DFT results

MACE-MPA-0 (machine-learned potential) run on GeBiSbTe4 (I-4m2) (remark: without LO-TO splitting) finished: top zone-centre optical mode = 122 cm⁻¹
MACE-MPA-0 (machine-learned potential) run on InCu7O4 (C2/m), -1% biaxial strain parallel to (001) finished: strain-induced change in total energy = 0.438 meV/atom, ⟨σ_∥⟩ (tension positive) = -0.475 GPa
PET-OMAD-S (machine-learned potential) run on ordered Mg0.6Zn0.4O (C2/m), +0.8% biaxial strain parallel to (001) finished: strain-induced change in total energy = 1.108 meV/atom, ⟨σ_∥⟩ (tension positive) = 2.357 GPa
SevenNet-0 (machine-learned potential) run on NiCuAl2 (P4/mmm) (remark: doubtful: it relaxed to a cell whose proportions differ from the given one's by over 8%; without LO-TO splitting) finished: top zone-centre optical mode = 304 cm⁻¹
r2SCAN+rVV10 run on Cr2SbTe (P-6m2), (0001) biaxial strain, ε_∥ = +2.4%, ε_⊥ = 0 finished: D(E) averaged from about 0.2 eV below to about 0.2 eV above E_F = 0.307 states/eV per atom, mean Fermi velocity ⟨v_F⟩ = 4.618 10⁵ m/s, spin polarisation near the Fermi level = 92.02 %, largest single-site spin moment (m_max) = 3.696 Bohr magnetons, strain-induced change in total energy = 12.70 meV/atom, ⟨σ_∥⟩ (tension positive) = 3.740 GPa
DFT (r2SCAN) run on FeCo2Sn3 (Cmmm) (remark: doubtful: it includes the strain energy of another functional's geometry) finished: formation energy per atom = 0.08 eV per atom
DFT (PBE) run on GeSi2N4 (Imma) finished: atomic volume = 9.0 Å³/atom
DFT (PBE) run on ZrSiGeC (R3m) finished: density = 4.487 g cm⁻³, mean nearest-neighbour distance = 2.102 Å, a-axis length = 3.731 Å, c lattice constant = 18.78 Å, mean distance between the zirconium site and the 3 closest atoms = 2.212 Å
SevenNet-0 (machine-learned potential) run on RuNi3Si2 (P-3m1) (remark: without LO-TO splitting) finished: top zone-centre optical mode = 367 cm⁻¹
DFT (PBEsol) run on Pb2ZrTiO6 (P4/mmm) (remark: doubtful) finished: atomic volume = 13.2 Å³/atom
DFT (PBEsol) run on ordered Hf0.5Zr0.5O2 (I41/a) finished: atomic volume = 11.0 Å³/atom
r2SCAN+rVV10 run on ordered CdSe0.25Te0.75 (P3m1), +2% biaxial strain parallel to (0001) finished: effective mass of electrons = 0.09 m₀
PBE0 run on orthorhombic SiS2 (Ibam) finished: calculated energy gap = 4.48 eV
DFT (PBE) run on ordered In0.4Ga0.2Al0.4P (Cm), -2% biaxial strain parallel to (001) finished: atomic volume = 22.4 Å³/atom
GFN1-xTB (tight binding) run on Sn2Ge5Si5 (P1), +1.5% shear strain between [010] and [001] finished: strain-induced change in total energy = 0.426 meV/atom, shear stress σ_s = 0.375 GPa
PBE+D2 run on In2Te3, 2D slab, under an in-plane biaxial strain of +2% (remark: doubtful) finished: D(E) averaged from about 0.2 eV below to about 0.2 eV above E_F = 0.407 states/eV per atom
HSE06@PBE run on Cd5Pb3Te8 (Cm) finished: calculated minimum direct band gap = 1.681 eV
PET-OMat-S (machine-learned potential) run on BaSrZr2O6 (P4/mmm) finished: atomic volume = 14.9 Å³/atom
r2SCAN+D3(BJ) run on InSbPAs (Pmm2) (remark: doubtful) finished: D(E) averaged from about 0.2 eV below to about 0.2 eV above E_F = 0.232 states/eV per atom, mean Fermi velocity ⟨v_F⟩ = 6.254 10⁵ m/s
DFT (r2SCAN) run on Li6O2ClBr (P4/mmm), +2% biaxial strain in the (001) plane finished: strain-induced change in total energy = 3.059 meV/atom, ⟨σ_∥⟩ (tension positive) = 1.994 GPa
revPBE run on Ba2LaTaO6 (R-3), +3% biaxial strain parallel to (0001) finished: calculated minimum direct band gap = 3.513 eV
GW (G0W0 from LDA) run on orthorhombic perovskite BaTiO3 finished: calculated minimum direct band gap = 4.157 eV [experimental value: BaTiO3 (tetragonal, P4mm): smallest direct gap 3.13 eV (single crystal, 298 K, from k^2 extrapolation, optical absorption edge)]
DFT-LDA run on GaTe, 2D slab finished: ionization potential = 5.23 eV
GFN1-xTB (tight binding) run on GaAl2As2P (Cm), ε_[100] = +3.6%, uniaxial finished: strain-induced change in total energy = 8.766 meV/atom, uniaxial tensile stress (negative in compression) = 3.492 GPa
vdW-DF-C09 run on ordered SrSn0.5Ge0.5F4 (P4mm) (remark: doubtful) finished: hole eff. mass (directional harmonic avg.) = 5.834 m₀
HSE06@PBE run on Mg5ZnO6 (P31m) finished: calculated minimum direct band gap = 4.683 eV
DFT (PBEsol) run on Mg3Sb2 (P-3m1), -1.5% biaxial strain parallel to (0001) (remark: without LO-TO splitting) finished: top zone-centre optical mode = 252 cm⁻¹
PBE+U run on Ba2Lu2Mn4O11 (Cmmm) finished: a-axis length = 8.110 Å, b-axis length = 15.40 Å, c lattice constant = 3.813 Å
DFT (r2SCAN) run on Ba2TiSnO6 (P4/mmm) finished: a-axis length = 4.074 Å, c lattice constant = 8.114 Å, density = 6.623 g cm⁻³, mean nearest-neighbour distance = 2.172 Å
DFT (PBEsol) run on ordered Si0.5Ge0.5 (Pmma), pressurized to 3 GPa finished: atomic volume = 20.7 Å³/atom
DFT (PBEsol) run on Pt2Cu (I4/mcm) finished: D(E) averaged from about 0.2 eV below to about 0.2 eV above E_F = 1.073 states/eV per atom
PET-MAD-S 1.6 (machine-learned potential) run on WMoSe6 (P4mm) (remark: doubtful: it relaxed to a cell whose proportions differ from the given one's by over 8%) finished: atomic volume = 32.2 Å³/atom